Simulation summary

rev-vdW-DF2 gives HgIrTe4 [P2/m, #10] a theoretical energy gap of 0.00 eV.

r2SCAN meta-GGA gives Al5Mn2Zr [I4/mmm, #139] a magnetic moment per atom of 0.00 μB/atom.